DFT results

Task: estimate the optB88-vdW result for monoclinic GeSiS2Se2 [C2, No. 5] (ordered C2 structure with 50% unlike-atom pairs) (remark: doubtful: it includes the strain energy of another functional's geometry).
Answer: total energy with respect to the C2 configuration with 67% unlike-atom pairs 5.009 meV/atom